First-principles data

Calculations on In8N5As3 in Pm with PET-OMat-S (machine-learned potential) yield a Hill shear modulus of 31.38 GPa and a Hill-averaged Young's modulus of 83.27 GPa. With PET-OMat-S (machine-learned potential), we obtain for hexagonal Ta$_{2}$NbC$_{3}$ in P$\bar{6}$, no. 174 a Hill shear modulus of 120.4 GPa, a Hill-averaged Young's modulus of 311.5 GPa, an elastic stiffness c11 of 377.6 GPa, an elastic stiffness c12 of 194.5 GPa, an elastic stiffness c13 of 137.1 GPa and an elastic stiffness c33 of 585.1 GPa. Calculations on cubic Y$_{3}$PbC in Pm$\bar{3}$m, no. 221 (on the lattice of La3PbC) with PET-MAD-S 1.6 (machine-learned potential) yield a Hill shear modulus of 41.05 GPa, a Hill-averaged Young's modulus of 91.61 GPa, an elastic stiffness c11 of 87.74 GPa, an elastic stiffness c12 of 15.73 GPa, an elastic stiffness c44 of 44.82 GPa and a ν$_{H}$ of 0.116. With PET-OMat-S (machine-learned potential), we obtain for monoclinic ordered Ta$_{0.2}$Nb$_{0.8}$N in C2/m, no. 12 a Hill shear modulus of 105.5 GPa, a Hill-averaged Young's modulus of 280.9 GPa, a ν$_{H}$ of 0.331, a polycrystalline P-wave velocity of 6.688 km s⁻¹, a transverse elastic wave velocity in the polycrystal of 3.361 km s⁻¹ and a Debye characteristic temperature from elastic data of 503.6 K. Calculations on monoclinic Ni$_{3}$Cu$_{3}$Sn$_{2}$ in Pm, no. 6 with PET-OMat-S (machine-learned potential) yield a Hill shear modulus of 43.81 GPa, a Hill-averaged Young's modulus of 118.8 GPa, a ν$_{H}$ of 0.356, a polycrystalline P-wave velocity of 4.599 km s⁻¹, a transverse elastic wave velocity in the polycrystal of 2.177 km s⁻¹ and a Debye characteristic temperature from elastic data of 305.8 K. With PBE, we obtain for rhombohedral SrPbO$_{2}$ in R$\bar{3}$m, no. 166 (at 4 GPa) a Hill shear modulus of 49.60 GPa, a Hill-averaged Young's modulus of 128.4 GPa, an elastic stiffness c11 of 166.1 GPa, an elastic stiffness c12 of 65.99 GPa and an elastic stiffness c13 of 77.14 GPa. Calculations on trigonal ordered GaSe$_{0.625}$S$_{0.375}$ in P3m1, no. 156 with MACE-MPA-0+D3(BJ) (machine-learned potential) yield a Hill shear modulus of 21.92 GPa, a Hill-averaged Young's modulus of 55.26 GPa, an elastic stiffness c11 of 100.8 GPa, an elastic stiffness c12 of 31.42 GPa, an elastic stiffness c13 of 12.97 GPa and an elastic stiffness c33 of 52.91 GPa. Calculations on gamma-FeSi$_{2}$ with PET-OMat-S (machine-learned potential) yield a Hill shear modulus of 49.26 GPa, a Hill-averaged Young's modulus of 130.4 GPa, a total-energy difference E − E_P4/mmm of 131.2 meV/atom, a ν$_{H}$ of 0.324, a polycrystalline P-wave velocity of 6.329 km s⁻¹ and a transverse elastic wave velocity in the polycrystal of 3.230 km s⁻¹. When FeSi2 (Cmce) is measured, the Young's modulus is 205 GPa.